PET-OMat-S (machine-learned potential) predicts that MgAg (space group No. 221) (lattice parameters set to YAg values) has an aggregate compressional wave velocity VP of 2.184 km s⁻¹, a transverse wave speed cT in a polycrystalline solid of 1.317 km s⁻¹ and a Debye temperature from elastic constants of 149.8 K.